Compound	Symmetry	System	Method	Result
clean Ge(100)-p(2×2) with buckled dimers	-	I atom (bonded to Hf, and to Ge of the surface; I-Hf 2.75 Å, I-surface Ge 2.90 Å) of intact adsorbed HfI4, coverage 0.78 per nm²	r2SCAN on r2SCAN+rVV10 geometries	Bader charge of I (ground state) -0.41 e; Bader charge of I (with the core hole, counting its charge) 0.09 e; adsorbate's gain of Bader electrons with the core hole (which overstates the charge transfer) 0.35
W (tungsten)	Pm-3n	diffusion of interstitial iodine, at the highest saddle for diffusion in three dimensions, I next to 10 W, host W displaced off the lattice sites	DFT-r2SCAN	Bader charge of I -0.64 e; Bader volume of I 18.1 Å³